ordered AlSb$_{0.5}$As$_{0.5}$ in P$\bar{4}$m2, Sn$_{Sb}$, atomically ordered alloy
functional: DD-RSH-CAM
shortest Sn–Al bond length, q = +1: 2.62 angstrom
Sn off-site displacement, q = +1: 0.22 angstrom
shortest Sn–Al bond length, q = 0: 2.61 angstrom
Sn off-site displacement, q = 0: 0.09 angstrom

a single Pd adatom at an A step (with a square microfacet) of Hf(0001)
functional: transition-state theory on r²SCAN+rVV10 with PBEsol's prefactor
remark: this method missed its lab check on barriers; the slab's magnetism may be an artefact; the prefactor is assumed, and may be tenfold off
step-down rate per path via exchange with a step-edge atom at 25 °C: 5.8e-06 s⁻¹
step-down rate per path via exchange with a step-edge atom at 100 °C: 0.020 s⁻¹
step-down rate per path via exchange with a step-edge atom at 250 °C: 220 s⁻¹
step-down rate per path via exchange with a step-edge atom at 400 °C: 38000 s⁻¹

SrHfO$_3$ perovskite with 2 Er on Hf sites and 1 oxygen vacancy per 8 f.u., minimum-energy configuration among those sampled, fully optimized, Pm symmetry, a ≤ b ≤ c in pseudocubic notation, monodomain, clamped-cell response at 0 K
functional: DFT (PBEsol)
remark: the same calculation in r2SCAN+rVV10 missed its lab check
directionally averaged static relative permittivity ε$_r$: 28.3
a-axis static dielectric constant: 33.3
zero-frequency dielectric constant for E ∥ b: 25.5
static ε$_r$ along c: 26.0

indium zinc oxide (amorphous, 1 In per 5 Zn), Zn atom (with a share of the trapped electrons; neighbours O at 1.93, 2.05 and 2.25 Å; nearest metal Zn at 2.44 Å; 1.53 Å from the defect) at an O vacancy (charge 0; the missing O was bonded to 1 In and 3 Zn; nearest metals Zn at 1.5 Å, Zn at 2.0 Å, Zn at 2.4 Å, In at 2.5 Å and Zn at 3.1 Å)
functional: LAK ΔSCF on r²SCAN geometries
remark: not checked against measurements; a learned potential made the glass
Zn 2p binding energy relative to the average for zinc in the defect-free film: -0.07 eV

bare Co(0001), band of the C-N stretch of NH bonded to C and two Co (one mode per cell) at the reacting site after the step aniline → NHPh* + H* (aniline dissociates at a bond to H), 0.8 nm² cell
functional: r²SCAN+rVV10
remark: the product may have lower forms
avg. bond length (stretching bonds): 1.392 angstrom
Cartesian IFC between the bonded atoms in the bond direction: 24.4 eV/Å²
portion of the band attributable to the stated motion: 57 %

Rh(C$_2$H$_4$)$_2$* → Rh(C$_2$H$_4$)* + C$_2$H$_4$* on Al(CH$_3$)-precovered (4.0 nm⁻²) Al/Rh-terminated RhAl(110), lateral cell area: 1.01 nm²
functional: RPBE//rev-vdW-DF2
transition-state energy relative to that on the clean surface, both referenced to the gas phase: -0.11 eV

Au in Fm$\bar{3}$m, vacancy-mediated migration of Al, substitutional on the Au site, paired with V_Au
functional: PBEsol on r²SCAN geometries
remark: not checked against measurements
migration energy for three-dimensional diffusion: 0.48 eV
peak energy of the highest impurity–vacancy exchange step, measured from the most strongly bound impurity–vacancy pair: 0.49 eV
solute–vacancy binding energy (positive = attractive): 0.03 eV

ordered Hf$_{0.5}$Zr$_{0.5}$O$_2$ in Pc, W$_{Hf}$–H$_{i}$ center, spin-polarized, total moment 2 μB at charge state -1 and 1 μB at charge state -2, not the lowest-energy structure but a metastable one at charge state -1
functional: DFT (r2SCAN)
mass-weighted atomic displacement between the relaxed -1 and -2 charge states: 4.17 amu^½ Å
maximum displacement of any atom between the q = -1 and q = -2 geometries: 0.45 angstrom

gas-phase reaction IrBr3 + H2 → IrHBr2 + HBr
functional: CCSD(T)//PBE0-D3(BJ)
remark: not checked against measurements; a ground state's spin is unsure; the program warned about an electronic state
ΔrH(298 K): -8.0 kJ/mol

hexagonal La$_2$O$_3$, N$_{O}$–Sr$_{La}$ center, charge +3, spin 1/2, on the O site with 4 La at a mean 2.39 Å, about C1 symmetry, nucleus: O with 1 N at 1.35 Å, 1 Sr at 2.45 Å and 3 La at 2.52 to 3.26 Å, 1.35 Å from the atom with the most spin, mean of 2 alike
functional: PBEsol on HSE06 geometries
isotropic hyperfine parameter a for ¹⁷O: -9.74 MHz
anisotropic ¹⁷O hyperfine coupling constant b (A∥ = a + 2b): -33.2 MHz
¹⁷O NQCC: -11.3 MHz
integrated spin magnetization in the atom's Voronoi volume: 0.197 electrons

gas-phase dissociative ionization e⁻ + Ti(SiMe3)(OMe)3 → Ti(OMe)3⁺ + SiMe3 + 2 e⁻
functional: r²SCAN-D4//ωB97X-D3(BJ)
remark: not checked against measurements
thermochemical threshold E$_{th}$(0 K): 8.41 eV

SiO$_2$(101) (α-cristobalite, 4.9 single silanols/nm²), band of the antisymmetric deformation of CH3 bonded to N (12 modes per cell) at the reacting site after the step O-H* + HfCp(NMe2)3 → O-Hf(NMe2)3* + CpH, A$_{cell}$ = 1.6 nm²
functional: rev-vdW-DF2
remark: not checked against measurements; the product may have lower forms
integrated IR absorption intensity per cell, polarised along the surface normal: 23 km/mol

pristine Ir(111), ordered monolayer of the phosphonic acid C2H7O3P (R-PO(OH)2 → RPO3H* + ½ H2, R = ethyl), coverage 4.49 molecules nm⁻², 2 per surface cell
functional: optB88-vdW on rev-vdW-DF2 geometries
remark: not checked against measurements; noisy by about 0.05 eV
work function of the surface without the monolayer: 5.77 eV

otherwise bare β2(2×4)-reconstructed GaAs(001) surface, reaction PH3(g) + CH3* → PH2* + CH4(g) (exchange with a surface group; the molecule's H atom bonds to the surface group's C atom, and the rest of the molecule stays on the surface) at a surface Ga atom at the trench's edge, adjacent As-H group, surface supercell of 2.55 nm²
functional: transition-state theory on HSE06-D3(BJ)//r²SCAN+rVV10
remark: not checked against measurements
log10 of the reaction rate per free site in s⁻¹ from the gas at 1 Torr and 400 °C: -1.5
log10 of the reaction rate per free site in s⁻¹ from the gas at 1 Torr and 550 °C: -0.8
log10 of the reaction rate per free site in s⁻¹ from the gas at 1 Torr and 700 °C: -0.3
log10 of the rate coefficient in s⁻¹ for crossing the barrier out of the adsorbed state at 400 °C: 2.4
log10 of the rate coefficient in s⁻¹ for crossing the barrier out of the adsorbed state at 550 °C: 4.2
log10 of the rate coefficient in s⁻¹ for crossing the barrier out of the adsorbed state at 700 °C: 5.4

corundum (Al$_2$O$_3$), Y$_{Al}$–V$_{O}$ center, spin-polarized, total moment 0 μB at charge state +2 and 1 μB at charge state +1, not the lowest-energy structure but a metastable one at charge state +1
functional: DFT (r2SCAN)
remark: such values missed their lab check
emission FWHM at 0 K for electron capture in charge state +2: 0.74 eV
emission FWHM at 0 K for hole capture in charge state +1: 0.74 eV

Zr_i in amorphous Ti$_{35}$Al$_{15}$N$_{50}$, inserted into the largest voids, then relaxed, average over sites
functional: PBEsol on r²SCAN geometries
remark: the same calculation in r2SCAN missed its lab check; a learned potential made the glass; an estimate, as the glass settled further at some sites; the glass settled further at some sites; single hops understate the barrier to diffusion
saddle-point energy of the lowest-barrier hop relative to bulk Zr: 0.31 eV

4H-SiC, Re$_{Si}$, most stable configuration of each charge state
functional: DFT (r2SCAN)
remark: not checked against measurements
lowest eigenvalue of the elastic dipole tensor in charge state 0 (positive for lattice expansion): 8.2 eV
intermediate principal elastic dipole component, charge 0 (sign convention: positive = expansive): 9.1 eV
largest principal value of the elastic dipole tensor in charge state 0 (positive for lattice expansion): 11.2 eV

gas-phase insertion Ti(CH3)2Cp2 + SiF2 → Ti(SiF2CH3)(CH3)Cp2
functional: ωB97X-D3(BJ)
q(Ti) (Hirshfeld, product): 0.22 e
q(Si) (Hirshfeld, product): 0.33 e

surface step Ru(p-cymene)(1,3-chd)* → Ru(cyclo[C(CH(CH$_3$)$_2$)CHCHC(CH$_2$)CHCH])(1,3-chd)* + H* on CO-precovered Ru(0001) (5.7 CO nm⁻²), 1.59 nm² cell, chd: 1,3-cyclohexadiene, cymene: p-cymene
functional: rev-vdW-DF2
TS C···H distance (bond cleavage): 1.44 angstrom
magnitude of the TS imaginary frequency with the slab atoms held fixed: 841 cm⁻¹
net charge on the adsorbate at the saddle point (Bader partitioning): 0.18 e
zero-point energy correction to the forward activation energy: -0.14 eV

rearranged amorphous Si$_3$N$_4$ with F and NH, one impact of a neutral 5 eV H atom, 0° incidence (along the normal), aimed 0.1 Å from the top Si atom, passing an F 0.6 Å above the top at 0.69 Å and an Si 0.8 Å below the top at 0.10 Å, slab temperature 0 K, at the time the force on the projectile peaks
functional: r²SCAN molecular dynamics
remark: the total energy wasn't well conserved; one trajectory, not a mean; a learned potential made the glass
projectile kinetic energy: 0.51 eV

Nb diffusion along the Σ3 (112)[1-10] symmetric tilt grain boundary in bcc Mo
functional: DFT (PBEsol)
remark: the same calculation in r2SCAN missed its lab check
Q along [1$\bar{1}$0] (formation + migration): 3.97 eV
Q along [11$\bar{1}$] (formation + migration): 3.83 eV
activation energy in the easiest direction minus the bulk value: -0.42 eV
activation energy in the easiest direction minus the bulk value, plus the segregation energy: -0.37 eV

amorphous Ga-Zn oxide (Ga:Zn = 5:1), 14 non-hydroxyl O atoms (those within 4 Å of the defect) at interstitial H (charge +1; as a hydroxyl; nearest metals Ga at 2.3 Å, Ga at 2.8 Å, Ga at 2.9 Å, Zn at 2.9 Å and Ga at 3.1 Å)
functional: DFT (r2SCAN)
remark: not checked against measurements; a learned potential made the glass; without the cell's charged background, about 0.2 eV higher per unit of positive charge
mean initial-state O 1s core-level shift (CLS) in binding energy vs. the same atoms without the defect: 0.01 eV

RuCl2(CO)3(a) → RuCl2(CO)2(a) + CO(a) on Al-terminated RuAl(100) with 1.9 adsorbed CH3CH(CH2)CH3 per nm², surface cell area 1.07 nm²
functional: rev-vdW-DF2
remark: this method missed its lab check on clean surfaces' barriers; it may split as it lands
activation energy (E$_a$) relative to the adsorbed reactant state: 0.79 eV

clean MgO(100) surface, ordered monolayer of the thiol C4H10S (R-SH → RS* + H*, R = butyl, H* on a surface anion), coverage 4.55 molecules nm⁻², 2 per surface cell
functional: rev-vdW-DF2
remark: protons moved, so the layer isn't quite the equation's product
count of tail torsion angles in the gauche state: 0 per cell
average number of bonds between adsorbate and surface, N$_b$: 1 per molecule
average adsorbate–substrate bond length d(S–Mg): 2.71 angstrom